Calculated properties

With RPBE, we obtain for a Si dangling-bond site (neighbours: two C, one O) near the SiO2-on-3C-SiC(001) interface (0.7 Å into the 3C-SiC from interface 1, total charge 0, reaction: Si• + H2 → Si-H + H) (remark: one path at one site in one model; the end is hardly a minimum; the same calculation in HSE06 missed its lab check) a final-state energy on the reaction path, measured from the unreacted neutral dangling bond and isolated H2 of 1.50 eV.

Calculations on an ordered monolayer of the sulfonic acid C4H10O3S (R-SO3H → RSO3* + H*, R = butyl, H* on a surface anion) on bare α-Al2O3(1-102) slab (Γ = 2.74 molecules nm⁻², 2/cell) with BEEF-vdW on rev-vdW-DF2 geometries (remark: this kind of calculation missed its lab check; such changes were mostly too negative) yield a surface-dipole contribution to the work function change on coating (vacuum-level step, no band bending) of -0.27 eV.

Calculations on the gas-phase insertion Ti(N(CH3)2)2Cl2 + SiCl2 → Ti(N(CH3)2)2(SiCl3)Cl with ωB97X-D3(BJ) yield an entropy of activation at 298 K with respect to the free reactants (singlet channel, 1 bar standard state) of -187.5 J/(mol K) and a vibrational zero-point component of Δ‡H on the singlet PES referenced to the separated reactants of 3.0 kJ/mol.

With rev-vdW-DF2, we obtain for the Al(N,N'-dimethylacetamidinate)(CH3) fragment on Al/Ru-terminated RuAl(110) (Me-amd: N,N'-dimethylacetamidinate) a d_C–C of the adsorbed species of 1.49 Å.

Calculations on the O atom (of those within 4 Å) whose 1s level changes most at an O vacancy (charge 0) in low-density amorphous InGaZnO4 (4.75 g/cm³) with LAK ΔSCF on r2SCAN geometries (remark: not checked against measurements; a learned potential made the glass; some sites aren't minima in HSE06; some sites include a lasting rearrangement of the glass) yield an average O 1s binding energy shift of 32 sites with respect to the O average in the defect-free film of -0.20 eV, a minimum ΔEB(O 1s) over 32 sites, referenced to the mean for O in the defect-free film of -1.04 eV, an O 1s core-level binding energy shift relative to the O average in the defect-free film (maximum over 32 sites) of 0.64 eV and a 1σ width of the O 1s core-level shift (CLS) distribution for 32 sites of 0.46 eV.

Calculations on antipolar orthorhombic (Pbca) ZrO2 doped with 6.25 cat.% Nd, charge-compensated by oxygen vacancies on 1.56% of the O sites (lattice-matched to the polar phase's (111) plane under +2% biaxial strain, own minimum-energy orientation, cation disorder from a single Zr30Nd2O63 SQS) with GGA-PBEsol (remark: not checked against measurements) yield a smallest of the three pseudocubic lattice parameters of 5.097 Å, an intermediate axis length of the pseudocubic unit cell of 5.143 Å and a pseudocubic long-axis length of 5.305 Å.

Calculations on the Ge–Zr complex (GeLa–ZrLa) in hexagonal lanthanum sesquioxide [P-3m1] (charge +2, atom: Zr with 6 O at 2.10 to 2.20 Å, part of the defect) with HSE06 ΔSCF on r2SCAN geometries (remark: such values missed their lab check, which had only other elements) yield a Zr 3d BE shift referenced to the zirconium-on-lanthanum defect with charge +1 of 0.13 eV.

With LDA + Kubo-Greenwood on PBEsol geometries, we obtain for randomly distributed Co vacancies in dicobalt silicide [Pnma] (Mott two-current model, 6.2 in every 100 lattice sites, equivalent to 9% of Co sites, spins initialized ferromagnetically, lattice vibrations neglected, direction-averaged) (remark: may be somewhat high, as the method gives the perfect crystal a resistivity too; spin mixing could raise it; unreliable and perhaps mostly an artifact, as the method gives even the perfect crystal a sizable resistivity; the host has few or slow carriers, so it may be off severalfold; any ferromagnetism of this host is weak, and may not be real) a ρ0 of 134 μΩ cm and a residual resistivity per unit defect concentration of 21 μΩ cm per % of sites.

With HSE06, we obtain for Pt on Sc's site in cubic Sc2O3 [Ia-3] (on the 24d site with 6 O neighbours at a mean 2.12 Å) (remark: spin-orbit coupling matters here, and is left out; less sure for a partly filled d or f shell; a charge may not be stable; the host's gap may be too narrow) an E(0/+1) - E_VBM of 2.72 eV, a donor ionization energy (0/+1) of 3.00 eV, an acceptor ionization energy (-1/0) of 2.86 eV and an E_CBM - E(-1/0) of 2.85 eV.

With HSE06 on r2SCAN geometries, we obtain for an O atom (bonded to 1 Ga and 2 Zn; 3.16 Å from the defect) at an O vacancy (charge +2; the missing O was bonded to 2 In and 2 Zn; nearest metals Zn at 2.2 Å, Zn at 2.2 Å, Ga at 2.7 Å, In at 2.8 Å and In at 2.9 Å) in a-In–Ga–Zn–O with cation ratio In:Ga:Zn = 1:1:4 (remark: such values missed their lab check; a learned potential made the glass) a ¹⁷O C_Q of 5.46 MHz.

Calculations on Mo on In's site next to interstitial O in bixbyite In2O3 [Ia-3] (charge +1, C1 symmetry, atom: the defect's O, with 1 Mo, 2 In and 4 O as neighbours) with r²SCAN yield a largest principal self-force constant with all other atoms frozen of 31.6 eV/Å², an on-site force constant along the intermediate principal axis (all other atoms fixed) of 13.8 eV/Å² and a smallest eigenvalue of the on-site force-constant matrix with all other atoms held fixed of 4.58 eV/Å².

With r²SCAN, we obtain for polar orthorhombic (Pca21) ZrO2 with Ti on 12.5% of the cation sites ((111) film at 0% biaxial strain, one quasi-random Zr28Ti4O64 cell, lowest unconstrained path found for polarization reversal in 32 formula units) (remark: not checked against measurements) a polarization switching barrier of 12.6 meV per formula unit.

Calculations on a parallel bilayer of GaSe-type AlSe with its upper layer shifted 1/6 of the cell's long diagonal from AbbA AbbA stacking (sites lettered from the bottom, anions in capitals, AbbA BccB is at 1/3) with r2SCAN+rVV10 (remark: not checked against measurements) yield an E − E(AbbA BccB) of 36.75 meV per unit cell, an interlayer spacing d (between the facing atomic planes) of 3.701 Å and an electrostatic potential jump from the vacuum below to the vacuum above of 0.8 mV.

With DD-r2SCAN + one-dimensional multiphonon theory with HSE06 coupling, we obtain for Mg-site Tc (TcMg) in periclase (magnesium monoxide) (total magnetic moment 2 μB for q = +3 and 3 μB for q = +2) (remark: other routes probably dominate; the repulsion is overstated; such values missed their lab check badly, and real capture can be far faster) a hole capture cross section by direct multiphonon emission at 300 K for the defect in charge state +2 of 1.1e-24 cm².

With r2SCAN+rVV10, we obtain for SiH2Cl2 on monoclinic ZrO2(001) after fluorination to 7.5 bridging F per square nanometre (coverage 0.93 per nm², reacted: split into SiH2Cl (on O and Zr) and Cl (on Zr), 1 Si-Cl bond opened) (remark: not checked against measurements; other products may be lower) a reaction energy for chemisorption from the gas, with reaction at the surface (negative = exothermic) of -1.82 eV.

Calculations on the Zn–vacancy complex (ZnGa–VGa) in wurtzite gallium mononitride (charge -1, spin 3/2, about C1 symmetry, nucleus: N with 3 Ga at 1.93 Å, 3.54 Å from the atom with the most spin) with HSE06 yield a PAW-sphere p spin population of the atom of 0.518 electrons.

Calculations on an O atom (bonded to H and O, and to Ti of the surface) of intact adsorbed H2O2 on hydroxylated (001) face of anatase-phase TiO2 bearing 4.7 terminal OH groups per square nanometer (surface concentration Γ = 0.78 nm⁻²) with r2SCAN on r2SCAN+rVV10 geometries (remark: the real surface's full reconstruction is left out) yield a Bader atomic charge q(O) in the electronic ground state of -0.67 e.

With RPBE, we obtain for a single Ag adatom at a densely packed step edge of V(110) (remark: the same calculation in r2SCAN+rVV10 missed its lab check on barriers) an Ea for hopping on the upper terrace of 0.171 eV, an activation energy for adatom hopping along the foot of the step of 0.157 eV, a downhill hopping barrier across the step, from the upper edge of 0.544 eV, a ΔEES for the hopping mechanism, ETS(descent) − ETS(terrace) of 0.507 eV, a downhill exchange barrier at the step, from the upper edge of 0.539 eV and a ΔEES for the exchange mechanism, ETS(descent) − ETS(terrace) of 0.502 eV.

Calculations on an N vacancy near the interface of Si3N4 on the polar faces of GaN (3.7 Å into the amorphous Si3N4 from interface 2, the N face, (000-1), of GaN against Si3N4, at a site bonded to 3 Si, Fermi level at the VBM of GaN, against N2 molecules) with HISS (remark: one site in one model; not checked against measurements) yield a ΔHf (q = +1) of 0.14 eV.

Calculations on a parallel bilayer of MgCl2 on PtS2 with its upper layer shifted 5/12 of the cell's long diagonal from AbC CaB stacking (sites lettered from the bottom, anions upper-case, strained to a shared lattice, AbC AbC at 1/3) with r2SCAN+rVV10 (remark: not checked against measurements) yield a relative energy with respect to AbC AbC stacking of 6.89 meV per unit cell, an interlayer spacing d (between the facing atomic planes) of 3.178 Å and an electrostatic potential jump from the vacuum below to the vacuum above of 168.0 mV.

With DD-PBE0 on HSE06 geometries, we obtain for Al-site Fe (FeAl) in w-aluminium nitride (charge -1, spin 2, about Cs symmetry, nucleus: Al with 4 N at 1.86 to 1.90 Å, 3.05 Å from the atom with the most spin) (remark: the isotropic part lacks core polarization) an isotropic ²⁷Al HFCC of 3.16 MHz and a ²⁷Al anisotropic hyperfine constant b (A∥ = a + 2b) of 0.70 MHz.

Calculations on a Co interstitial defect (Co_i) in alpha-quartz germanium(IV) oxide (in the energetically most favorable arrangement on its migration route) with HSE06 (remark: a rival form or path lies close; the supercell may bias an open shell's anisotropy; not checked against measurements) yield a lowest eigenvalue of the elastic dipole tensor in charge state +2, with the Fermi level at the VBM (positive for lattice expansion) of 0.6 eV, an intermediate principal double-force moment of the defect (elastic dipole, positive = expansive), charge +2, Fermi level at the top of the valence band of 1.9 eV and an elastic dipole tensor, max. principal value (q = +2, EF at VBM, > 0 for expansion) of 2.4 eV.

With HSE06, we obtain for Ca on Ga's site next to Fe on Ga's site in β-Ga2O3 [C2/m] (charge +1, spin 3/2, on the Ga site with 6 O at a mean 2.00 Å and the Ga site with 6 O at a mean 2.00 Å, about C1 symmetry, nucleus: Ca with 6 O at 2.14 to 2.35 Å, part of the defect, 3.13 Å from the atom with the most spin) (remark: the ground state is unsure; the isotropic part lacks core polarization) a smallest-magnitude principal value of the ⁴³Ca hyperfine tensor of -1.56 MHz, a ⁴³Ca principal hyperfine constant A2 (middle in magnitude) of -1.69 MHz and a Ca-43 hyperfine principal value with the largest modulus of -3.11 MHz.

Calculations on an O atom (bonded to 4 In; 2.72 Å from the defect) at an O vacancy holding one H (charge -1; as H on metal; the missing O was bonded to 4 In; nearest metals In at 2.0 Å, In at 2.5 Å, In at 2.5 Å, Ga at 2.7 Å and In at 3.2 Å) in a-In–Ga–Zn–O with cation ratio In:Ga:Zn = 10:1:1 with HSE06 on r2SCAN geometries (remark: such values missed their lab check; a learned potential made the glass; it may ionize in a larger cell; metals trap two of the electrons, and in HSE06 such forms are almost never as stable as charge +1; includes a lasting rearrangement of the glass) yield a ¹⁷O C_Q of -3.81 MHz.

Calculations on a Zn atom (bonded to 5 O; 3.81 Å from the defect) at an O vacancy holding one H (charge +1; as H on metal; the missing O was bonded to 1 In, 1 Ga and 1 Zn; nearest metals Zn at 1.9 Å, In at 2.2 Å, In at 3.0 Å, Zn at 3.1 Å and Zn at 3.1 Å) in a-In–Ga–Zn–O with cation ratio In:Ga:Zn = 2:1:3 with HSE06 on r2SCAN geometries (remark: such values missed their lab check; a learned potential made the glass; includes a lasting rearrangement of the glass) yield a ⁶⁷Zn quadrupole coupling constant (C_Q) of -11.6 MHz.

With rev-vdW-DF2, we obtain for the reaction SiHCl3* → SiCl3* + H* on Si-terminated tetragonal WSi2(112) precovered with 14.5 Si per nm² (1.24 nm² cell) (remark: this method missed its lab check on clean surfaces' barriers; the surface itself rearranges; the search may have missed a lower arrangement of the layer) a reverse reaction barrier with respect to separately adsorbed products of 1.99 eV.

With HSE06+rVV10 on r2SCAN+rVV10 geometries, we obtain for single Nb atom on free-standing monolayer 1H-WSe2 with one Se of the top layer substituted by O (adsorbed from above, 81-atom sheet supercell) a highest occupied eigenvalue aligned to the electrostatic vacuum potential on the atom's side of -4.13 eV and a lowest unoccupied eigenvalue aligned to the electrostatic vacuum potential on the atom's side of -3.44 eV.

Calculations on wurtzite-phase Al0.67Sc0.33N in which arsenic occupies 2.08% of the anion positions (no applied stress, one quasirandom Al32Sc16N47As supercell, lowest-energy route found for polarity inversion of 48 f.u., path unconstrained) with r²SCAN (remark: not checked against measurements) yield a polarization switching barrier of 57.0 meV per formula unit.

With r²SCAN, we obtain for K on Ta's site in TaN [P-6m2] (remark: a structure wasn't relaxed in its final electronic state) a QTAIM atomic charge q(K) of 0.55 e, a K magnetic moment of 0.06 Bohr magnetons, a defect relaxation volume of 6.4 Å^3, a d_min(K-N) of 2.39 Å and a d_min(K-Ta) of 2.87 Å.

Calculations on Ti2N [P42/mnm] (anti-rutile-type structure) with r²SCAN yield a net Bader charge of Ti on the site with 3 N nearest neighbors of 1.01 e and a net Bader charge of N on the site with 6 Ti nearest neighbors of -2.02 e.

Calculations on one tungsten adatom on a 1×1 commensurate copper overlayer two atomic layers thick on Ir(111) with r2SCAN+rVV10 (remark: this method missed its lab check on metal adatoms; functionals disagree on its spin; the added element's arrangement is assumed; one such structure, met by chance) yield an E_ads relative to the isolated atom, incorporated or surface-restructured configuration of -5.227 eV.

Calculations on the gas-phase abstraction Ru(C2H5)Cp(CO)2 + Br → Ru(CH3CH)Cp(CO)2 + HBr with PBE0-D3(BJ)//ωB97X-D3(BJ) (remark: the same calculation in ωB97M-V missed its lab check on transition metals' reaction enthalpies) yield an enthalpy of reaction at 298 K of 30.7 kJ/mol.